DFT results

Within HISS, PbSn4SiN2 (P2/m) is found to have a bulk elastic modulus of 69 GPa.
Within r²SCAN, SnIn2MgN4 (I-42m) is found to have a calculated energy gap of 0.68 eV.
In the lab, Al2SiO5 (sillimanite, Pnma) shows a bulk modulus of 171 GPa (with K' = 4). Al2SiO5 (Cmcm) was studied in rigid-ion Morse (force field) (remark: doubtful: it relaxed to a cell whose proportions differ from the given one's by over 8%), where its bulk elastic modulus equals 188 GPa.
Within PBEsol+DMFT, Pt5Co (Cmmm) is found to have a largest lasting magnetic moment of any d shell in the paramagnetic regime of 1.743 Bohr magnetons, a largest instantaneous d-shell moment m_inst of 1.974 Bohr magnetons and a quasiparticle mass enhancement factor m*/m_b of 2.767.
AuPd3Hf4 (Pm) was studied in HSE06, where its DOS within ~0.2 eV of E_F equals 0.521 states/eV per atom.
GaIn3As3Sb (Amm2) (lattice fixed to that of In3GaP3Sb) was studied in MACE-MPA-0 (machine-learned potential), where its modulus of rigidity (Hill average) equals 20.18 GPa, its Hill-averaged Young's modulus equals 55.43 GPa, its ν_VRH equals 0.373, its polycrystalline longitudinal elastic wave velocity v_l equals 4.147 km/s, its shear sound speed (polycrystalline) equals 1.866 km/s and its Debye temperature (elastic) equals 208.3 K.
SmMnGe (P4/nmm) was studied in HSE06, where its calculated energy gap equals 0.00 eV.
C6H9NO4S (P2_1/c) was studied in LDA, where its calculated energy gap equals 3.65 eV.
Within HSE06, BeNaKGeCl6 (R3) (+2% biaxial strain parallel to (0001), zero out-of-plane strain) is found to have a calculated energy gap of 5.30 eV.
SnCa2Ba (Cmcm) ((001) in-plane biaxial strain of +0.8%) was studied in HSE06, where its calculated energy gap equals 0.00 eV.
SrVSbO6 (P1) was studied in GGA-PBEsol, where its calculated energy gap equals 1.83 eV.
Within GGA-PBEsol, HfZr3CN3 (P4/mmm) is found to have a volume of 11.9 Å³/atom.